First-principles data

- OH-terminated amorphous InGaZnO₄ (6.9 OH nm⁻²), gain peak (mostly the antisymmetric C-H stretch of CH3 bonded to C) in the infrared difference spectrum (after less before, reacting groups only, field normal to the surface, 20 cm-1 line width) of the step O-H* + Si(OEt)4 → O-Si(OEt)3* + EtOH, 1.2 nm² supercell: r²SCAN+rVV10 (remark: such values missed their lab check in r2SCAN+rVV10; one small patch, and a learned potential made the glass; the product may have lower forms) harmonic frequency 3095 cm⁻¹